## La2SnSe5 (space group No. 55)
HSEsol results
computed band gap: 0.00 eV
lab value: La2SnSe5 (phase not stated): optical gap = 1.65 eV

## CuIn2AsS2 (space group No. 119)
r2SCAN+rVV10 results
density: 5.15 g/cm³
energy above competing phases: 34 meV/atom
cohesive energy: 3.61 eV/atom
states at Fermi level: 0.00 per eV per atom

## Ti3InN (space group Pm-3m)
the RPA on formation and cohesion (on r2SCAN's orbitals) results
cohesive energy by the RPA: 5.07 eV per atom

## CuVF6 (space group No. 2)
r2SCAN+U results
formation energy: -2.59 eV/atom

## perovskite holmium orthochromite
r2SCAN results
density: 8.17 g/cm³
energy above competing phases: -60 meV/atom

## Ru5ZnSi4 (space group R-3m), (0001) surface
r2SCAN results
work function: 4.31 eV

## ScNiGa5 (113) (space group No. 123), no spin
r2SCAN results
surface energy: 1.06 J/m2

## Sr2Ru3O8 (space group No. 12)
r2SCAN+U results
density: 5.57 g/cm³
energy above competing phases: -6 meV/atom

## ScFe6Ga6 (space group No. 71)
r2SCAN results
shear modulus: 73 GPa
Young's modulus: 185 GPa

## Zn3CrN4 (space group No. 31)
r2SCAN results
shear modulus: 69 GPa
Young's modulus: 182 GPa

## ordered Ga0.75Al0.25Se (space group No. 186)
r2SCAN+rVV10 results
computed band gap: 1.45 eV

## La2Co2O3Te2 (105) (space group No. 139)
r2SCAN results
ionization energy: 3.92 eV

## NbVCl6 (space group No. 10)
r2SCAN+U+rVV10 results
density: 3.16 g/cm³
energy above competing phases: 38 meV/atom

## RbCO2F (space group No. 62)
r2SCAN results
formation energy: -1.96 eV/atom

## YPt2B (20-23) (space group No. 180)
r2SCAN results
surface energy: 1.96 J/m2

## ScGa3S6 (space group No. 146)
AMSET (on r2SCAN's bands) results
mobility of electrons in the cell: 53.5 cm²/(V s)
mobility of holes in the cell: 14.4 cm²/(V s)